At the DFT-LDA level, thallium hexachlorostannate [#225] (+0.75% biaxial strain in the (001) plane) shows an average electron effective mass of 0.36 m₀.

At the PET-OMat-S (machine-learned potential) level, AgCoLa2 [#160] shows a V/N of 27.5 Å³ per atom.

According to DFT (r2SCAN), Al2CrNb3Ge2 [#156] (remark: not the ground state; doubtful) has a heat of formation of -0.08 eV/atom.

According to r2SCAN+rVV10, PtPd5As [P4/mmm] (-0.75% biaxial strain in the (001) plane) has a D(E) averaged from about 0.2 eV below to about 0.2 eV above E_F of 0.601 states/eV per atom.